According to HSE06, Mo-site Pb in free-standing 2H-MoS₂ single layer (remark: the same atoms are lower as another defect; such sites, shapes and spins missed their lab check) has a Bader charge on Pb (q = -1) of 1.22 e, a net magnetic moment from spin at q = -2 of 0.0 μ_B, a nearest-neighbor Pb–S distance in charge state -2 of 2.60 Å and a Bader charge on Pb (q = -2) of 1.24 e.